- SrPt2 (Fd-3m), Au substituting for Pt, 1 in 16: DFT (PBE) substitutional energy 0.41 eV
- TiAu2 (#139), vanadium-for-Ti substitution, substitution level 1/9: DFT (PBEsol) substitutional energy 1.38 eV
- SnGe4Si (#1), As-for-Sn substitution (As_Sn), substitution level 1/6: DFT (r2SCAN) (remark: doubtful: it includes the strain energy of another functional's geometry) substitutional energy 0.42 eV
- GaAl3P2As2 (#6), Pb-for-Ga substitution (Pb_Ga), substitution level 1/4: MACE-MPA-0 (machine-learned potential) substitutional energy 1.71 eV